{"formula": "bare Ru(0001)", "case": "reaction [C6H5N]H* + Hf(OtBu)4 → [C6H5N]Hf(OtBu)3* + tBuOH (Hf(OtBu)4 = tetrakis(tert-butoxo)hafnium) at a full inhibitor layer of aniline (bound by aniline → C6H6N* + ½ H2; 1.9 per nm²), 1.57 nm² cell", "xc": "rev-vdW-DF2//r2SCAN+rVV10", "remark": "not checked against measurements", "apparent activation energy relative to the separated reactants [eV]": -0.28, "activation barrier from the adsorbed state [eV]": 0.64, "energy change of reaction from isolated reactants to adsorbed products [eV]": -0.79, "reaction energy from the separated reactants to the separated products [eV]": -0.15}
{"formula": "amorphous Al2O3 with 7.2 OH per nm²", "case": "reaction O-H* + MoOF4 → O-MoOF3* + HF at a full inhibitor layer of acetic acid (bound by AcOH + OH* → C2H3O2* + H2O; 5.4 per nm²), less one molecule per cell,, 1.11 nm² cell", "xc": "HSE06-D3(BJ)//r2SCAN+rVV10", "remark": "not checked against measurements; one patch of a glass that a learned potential made; the reference layer relaxed to a lower form; the slab has a lower form", "apparent activation energy relative to the separated reactants [eV]": 0.69, "activation barrier from the adsorbed state [eV]": 1.73, "change in transition-state energy due to the inhibitor (inhibited − uninhibited, most favorable site on each) [eV]": 2.02, "energy change of reaction from isolated reactants to adsorbed products [eV]": 0.20, "reaction energy from the separated reactants to the separated products [eV]": -0.33}
{"formula": "Cu2O(100) with 5.6 bridging OH per 100 Å² (model for the native oxide on copper)", "case": "reaction C4H9S* + H2 → BuSH + H* at a full inhibitor layer of butanethiol (bound by BuSH + OH* → C4H9S* + H2O; 5.6 per nm²), 1.43 nm² surface unit cell", "xc": "rev-vdW-DF2//r2SCAN+rVV10", "remark": "r2SCAN+rVV10 missed its lab check on layers' densities and losses; a higher saddle may lie on the way", "apparent activation energy relative to the separated reactants [eV]": 1.73, "largest on-path barrier, referenced to a local minimum along the path [eV]": 1.23}
{"formula": "bare W(110)", "case": "reaction HfCp(OMe)3 → C8H13HfO3* + H* (by C-H scission; HfCp(OMe)3 = (cyclopentadienyl)trimethoxohafnium) at a full inhibitor layer of butanethiol (bound by BuSH → C4H9* + S* + ½ H2; 2.7 per nm²), 1.48 nm² cell", "xc": "optB88-vdW//r2SCAN+rVV10", "remark": "not checked against measurements", "apparent activation energy relative to the separated reactants [eV]": 0.13, "activation barrier from the adsorbed state [eV]": 1.19, "change in transition-state energy due to the inhibitor (inhibited − uninhibited, most favorable site on each) [eV]": 2.56, "energy change of reaction from isolated reactants to adsorbed products [eV]": -1.03}
{"formula": "hydroxylated monoclinic ZrO2 (-111) surface with a bridging OH density of 4.5 nm⁻²", "case": "reaction Ru(tmm)(CO)3 → Ru(tmm)(CO)2* + CO (Ru(tmm)(CO)3 = tricarbonyl(trimethylenemethane)ruthenium) at a full inhibitor layer of 3-hexyne (bound by hexyne + H* → C6H11*; 3.0 per nm²), less one molecule per cell,, 1.33 nm² surface unit cell", "xc": "rev-vdW-DF2//r2SCAN+rVV10", "remark": "not checked against measurements; an unconfirmed saddle; the reference layer relaxed to a lower form", "apparent activation energy relative to the separated reactants [eV]": 1.65, "activation barrier from the adsorbed state [eV]": 2.04, "change in transition-state energy due to the inhibitor (inhibited − uninhibited, most favorable site on each) [eV]": 0.73}
{"formula": "hydroxylated hexagonal La2O3(0001), with 10.0 OH per nm²", "case": "reaction O-H* + HfCl4 → O-HfCl3* + HCl, 1.20 nm² cell", "xc": "r2SCAN+rVV10", "remark": "this method missed its lab check on barriers; a higher saddle may lie on the way; other bonds change too; the saddle may be that of another motion; the slab has a lower form; the surface has many forms, and lower ones may exist", "apparent activation energy relative to the separated reactants [eV]": -2.48}
{"formula": "hydrogenated amorphous silicon nitride (a-SiN:H, 20 at.% H, Si44N62H26 supercell)", "case": "reaction Si-N + NH3 → Si-NH2 + H-N of one molecule with one Si-N bond, arithmetic mean across 3 typical bonds", "xc": "PBE0-D3(BJ) on r2SCAN+rVV10 geometries", "remark": "barely checked against measurements; the glass is a bond-switching model; probably about 0.2 eV too low, to judge by coupled cluster on molecules; at some sites the attacked bond doesn't fully break", "reaction barrier measured from the free molecule and the empty glass [eV]": 3.18, "reaction barrier measured from the molecule's most stable state beside the bond [eV]": 3.09}
{"formula": "model SiOCH: methylated a-SiO2, 2.8 Si-CH3 nm⁻², 1.4 OH nm⁻²", "case": "reaction O-[C3H9Si]* + AlEt3 → O-AlEt2* + [C3H9Si]Et (AlEt3 = triethylaluminium) at a full inhibitor layer of (dimethylamino)trimethylsilane (bound by SiMe3(NMe2) + H* → SiC3H9* + C2H7N; 0.7 per nm²), 1.45 nm² surface unit cell", "xc": "r2SCAN+rVV10", "remark": "not checked against measurements; one patch of a glass that a learned potential made; the slab may have a lower form", "apparent activation energy relative to the separated reactants [eV]": 0.76, "activation barrier from the adsorbed state [eV]": 1.59, "energy change of reaction from isolated reactants to adsorbed products [eV]": -1.05, "reaction energy from the separated reactants to the separated products [eV]": -0.68}
{"formula": "amorphous HfSiO4 network", "case": "reaction Si-O + H2O → Si-OH + H-O of one molecule with one Si-O bond, arithmetic mean across 3 typical bonds", "xc": "r2SCAN on r2SCAN+rVV10 geometries", "remark": "barely checked against measurements; a learned potential made the glass; probably about 0.2 eV too low, to judge by coupled cluster on molecules; the search is unsure in glasses with a metal; at some sites the attacked bond doesn't fully break", "reaction barrier measured from the free molecule and the empty glass [eV]": 1.55}
{"formula": "amorphous Si3N4 with 4.3 NH2 and 4.3 NH per 100 Å² of surface", "case": "reaction N-H* + Ru(EtCp)2 → N-Ru(EtCp)* + EtCpH (Ru(EtCp)2 = bis(ethylcyclopentadienyl)ruthenium) at a full inhibitor layer of acetylacetone (enol) (bound by Hacac + NH2* → C5H7O2* + NH3; 3.4 per nm²), 1.16 nm² surface unit cell", "xc": "optB88-vdW//r2SCAN+rVV10", "remark": "not checked against measurements; from a constrained structure, not a true saddle; its edge-sharing tetrahedra may be unusually reactive; one patch of a glass that a learned potential made; the slab has a lower form", "apparent activation energy relative to the separated reactants [eV]": 5.43, "activation barrier from the adsorbed state [eV]": 6.39, "change in transition-state energy due to the inhibitor (inhibited − uninhibited, most favorable site on each) [eV]": 4.14}
{"formula": "amorphous HfO2 with 6.7 OH per nm²", "case": "reaction [C4H9O3P]H* + HfI4 → [C4H9O3P]HfI3* + HI at a full inhibitor layer of butylphosphonic acid (bound by BuPO3H2 + OH* → PC4H10O3* + H2O; 3.3 per nm²), less one molecule per cell,, 1.19 nm² cell", "xc": "ωB97M-V//r2SCAN+rVV10", "remark": "not checked against measurements; one patch of a glass that a learned potential made", "apparent activation energy relative to the separated reactants [eV]": -0.89, "activation barrier from the adsorbed state [eV]": 0.98, "energy change of reaction from isolated reactants to adsorbed products [eV]": -2.22, "reaction energy from the separated reactants to the separated products [eV]": -1.62}
{"formula": "amorphous MoO3 with 4.1 OH per nm² (a model of molybdenum's native oxide)", "case": "reaction Mo(cht)(CO)3 → Mo(cht)(CO)2* + CO (Mo(cht)(CO)3 = tricarbonyl(cycloheptatriene)molybdenum), 1.46 nm² cell", "xc": "rev-vdW-DF2//r2SCAN+rVV10", "remark": "r2SCAN+rVV10 missed its lab check on barriers; from a constrained structure, not a true saddle; one patch of a glass that a learned potential made", "apparent activation energy relative to the separated reactants [eV]": -0.59}
{"formula": "clean Cu(111) surface", "case": "reaction CoCp2 → C10H9Co* + H* (by C-H scission; CoCp2 = bis(cyclopentadienyl)cobalt) at a full inhibitor layer of butanethiol (bound by BuSH → C4H9S* + ½ H2; 6.1 per nm²), less one molecule per cell,, 1.48 nm² surface unit cell", "xc": "optB88-vdW//r2SCAN+rVV10", "remark": "not checked against measurements", "apparent activation energy relative to the separated reactants [eV]": 1.68, "activation barrier from the adsorbed state [eV]": 2.37, "change in transition-state energy due to the inhibitor (inhibited − uninhibited, most favorable site on each) [eV]": 1.67, "energy change of reaction from isolated reactants to adsorbed products [eV]": 1.05}
{"formula": "bare (100) face of TiN", "case": "reaction [C2H3O2]* + Mo(NtBu)2(NMe2)2 → NMe2* + [C2H3O2]Mo(NtBu)2(NMe2)* (Mo(NtBu)2(NMe2)2 = bis(tert-butylimido)bis(dimethylamido)molybdenum) at a full inhibitor layer of acetic acid (bound by AcOH → C2H3O2* + ½ H2; 5.6 per nm²), 1.78 nm² surface unit cell", "xc": "optB88-vdW//r2SCAN+rVV10", "remark": "not checked against measurements; from a constrained structure, not a true saddle", "apparent activation energy relative to the separated reactants [eV]": 3.17}
{"formula": "amorphous ZrSiO4 network", "case": "reaction Si-O + H2O → Si-OH + H-O of one molecule with one Si-O bond, for one 1.67 Å Si–O bond chosen for a low-energy transition state, attacked Si bonded to 4 O, leaving O bonded to 1 Si and 2 Zr at 98° and 105° to that bond", "xc": "PBE0-D3(BJ) on r2SCAN+rVV10 geometries", "remark": "barely checked against measurements; a learned potential made the glass; probably about 0.2 eV too low, to judge by coupled cluster on molecules; the search is unsure in glasses with a metal", "reaction barrier measured from the free molecule and the empty glass [eV]": 0.03}
{"formula": "a-SiO2 (1 OH per 6 Si, Si36O75H6 supercell)", "case": "reaction Si-O + H2O → Si-OH + H-O of one molecule with one Si-O bond, arithmetic mean across 3 typical bonds", "xc": "r2SCAN+rVV10", "remark": "barely checked against measurements; the glass is a bond-switching model; probably about 0.2 eV too low, to judge by coupled cluster on molecules", "reaction barrier measured from the free molecule and the empty glass [eV]": 1.15, "reaction barrier measured from the molecule's most stable state beside the bond [eV]": 1.64}
{"formula": "clean Mo(110) surface", "case": "reaction Hf(NMe2)4 → C8H23HfN4* + H* (by C-H scission; Hf(NMe2)4 = tetrakis(dimethylamido)hafnium) at a full inhibitor layer of bis(dimethylamino)dimethylsilane (bound by SiMe2(NMe2)2 → SiC6H17N2* + ½ H2; 2.0 per nm²), 1.54 nm² surface unit cell", "xc": "rev-vdW-DF2//r2SCAN+rVV10", "remark": "not checked against measurements; an unconfirmed saddle; the inhibitors move aside, over an unknown barrier", "apparent activation energy relative to the separated reactants [eV]": 1.17, "activation barrier from the adsorbed state [eV]": 1.73, "change in transition-state energy due to the inhibitor (inhibited − uninhibited, most favorable site on each) [eV]": 3.99}
{"formula": "amorphous TiO2 with 4.1 OH per nm²", "case": "reaction [C4H10O3P]H* + HfCl4 → [C4H10O3P]HfCl3* + HCl at a full inhibitor layer of butylphosphonic acid (bound by BuPO3H2 + OH* → PC4H10O3* + H2O; 3.4 per nm²), less one molecule per cell,, 1.46 nm² cell", "xc": "optB88-vdW//r2SCAN+rVV10", "remark": "not checked against measurements; an unconfirmed saddle; one patch of a glass that a learned potential made; the reference layer relaxed to a lower form", "apparent activation energy relative to the separated reactants [eV]": -0.71, "activation barrier from the adsorbed state [eV]": 0.68}
{"formula": "OH-terminated amorphous Ta2O5 (4.7 OH nm⁻²)", "case": "reaction [C4H9O3P]H* + MoO2Cl2 → [C4H9O3P]MoO2Cl* + HCl at a full inhibitor layer of butylphosphonic acid (bound by BuPO3H2 + OH* → PC4H10O3* + H2O; 4.7 per nm²), 1.27 nm² surface unit cell", "xc": "optB88-vdW//r2SCAN+rVV10", "remark": "not checked against measurements; one patch of a glass that a learned potential made; the slab has a lower form", "apparent activation energy relative to the separated reactants [eV]": 0.51, "activation barrier from the adsorbed state [eV]": 1.14, "energy change of reaction from isolated reactants to adsorbed products [eV]": 0.46, "reaction energy from the separated reactants to the separated products [eV]": 0.18}
{"formula": "non-crystalline SiOCN with 11 atom % H (represented by Si40O40N18C10H14)", "case": "reaction Si-O + H2 → Si-H + H-O of one molecule with one Si-O bond, attack on Si bonded to 3 O and 1 N, cleaving one typical 1.62 Å bond to O that bridges 2 Si at 120°", "xc": "PBE0-D3(BJ) on r2SCAN+rVV10 geometries", "remark": "barely checked against measurements; the glass is a bond-switching model; probably about 0.2 eV too low, to judge by coupled cluster on molecules; the attacked bond doesn't fully break", "reaction barrier measured from the free molecule and the empty glass [eV]": 2.70, "reaction barrier measured from the molecule's most stable state beside the bond [eV]": 2.82}
{"formula": "amorphous organosilicate dielectric (SiCOH) averaging 0.33 methyl groups per silicon atom (simulated as Si30C10O55H30)", "case": "reaction Si-CH3 + H2O → Si-OH + CH4 of one molecule with one Si-CH3 bond, at one 1.83 Å bond picked as typical, with the attacked Si bonded to O at 1.61, O at 1.62, O at 1.64 and C at 1.83 Å, and the leaving C to 3 H and 1 Si at angles of 110°, 111° and 112° to the bond", "xc": "r2SCAN on r2SCAN+rVV10 geometries", "remark": "barely checked against measurements; the glass is a bond-switching model; probably about 0.2 eV too low, to judge by coupled cluster on molecules", "reaction barrier measured from the free molecule and the empty glass [eV]": 1.91, "reaction barrier measured from the molecule's most stable state beside the bond [eV]": 2.09}
{"formula": "bare Co(0001)", "case": "reaction MoO2Br2 → MoOBr2* + O*, 0.84 nm² cell", "xc": "r2SCAN+rVV10", "remark": "this method missed its lab check on barriers; from a constrained structure, not a true saddle", "apparent activation energy relative to the separated reactants [eV]": -2.38}
{"formula": "non-crystalline SiBCN with 8 atom % H (represented by Si28B24N54C8H10)", "case": "reaction Si-N + H2O → Si-OH + H-N of one molecule with one Si-N bond, local environment of one bond selected as typical: 1.71 Å long, 3 N and 1 C on the attacked Si, 1 H and 2 Si on the outgoing N, whose other bonds lie at 114° and 128° to it", "xc": "PBE0-D3(BJ) on r2SCAN+rVV10 geometries", "remark": "barely checked against measurements; the glass is a bond-switching model; this glass's gap and easiest reactions may be those of defects; probably about 0.2 eV too low, to judge by coupled cluster on molecules; the attacked bond doesn't fully break", "reaction barrier measured from the free molecule and the empty glass [eV]": 1.59, "reaction barrier measured from the molecule's most stable state beside the bond [eV]": 2.22}
{"formula": "OSG network (SiCOH) of composition Si27C18O45H54 with 1.5 silicon atoms per CH3 group", "case": "reaction Si-O + H2O → Si-OH + H-O of one molecule with one Si-O bond, attack on Si bonded to 3 O and 1 C, cleaving one typical 1.62 Å bond to O that bridges 2 Si at 150°", "xc": "r2SCAN+rVV10", "remark": "barely checked against measurements; the glass is a bond-switching model; probably about 0.2 eV too low, to judge by coupled cluster on molecules", "reaction barrier measured from the free molecule and the empty glass [eV]": 1.46, "reaction barrier measured from the molecule's most stable state beside the bond [eV]": 1.81}